formula & case & theory & remark & mean formation energy per adsorbate (11.5 per nm², against CH4(g), H2O(g) and H2(g)) [eV] & mean formation energy per adsorbate (12.9 per nm², against CH4(g), H2O(g) and H2(g)) [eV] \\
\hline
CH$_{3}$O adlayer on the Al-terminated Al$_{3}$Ta(110) surface & surface cell area 1.4 nm² & r²SCAN+rVV10//rev-vdW-DF2 & not checked against measurements; the surface itself rearranges; may be far too high, as forms that rebuild the surface were set aside & 0.02 & 0.17 \\